Computed values

O vacancy in the near-interface region of SiO2 on strained Si0.75Ge0.25(001) (matched to Si), 2.0 Å into the amorphous SiO2 from interface 1, total charge 0, reaction: Si-Si + NH3 → Si-NH2 + H-Si | r2SCAN+rVV10 (remark: one path at one site in one model; an end point may not be fully relaxed; may include a change elsewhere in the stack; not checked against measurements) | formation energy of the initial state from the neutral site and gas-phase NH3: -0.29 eV
normal Si-Si bond close to the SiO2/Si0.25Ge0.75(001) interface, with the Si0.25Ge0.75 relaxed, 0.7 Å into the Si0.25Ge0.75 from interface 2, total charge 0, reaction: Si-Si + NH3 → Si-NH2 + H-Si | HISS (remark: one path at one site in one model; an end point may not be fully relaxed; the path dips below its start; not checked against measurements) | formation energy of the initial state from the neutral site and gas-phase NH3: 0.66 eV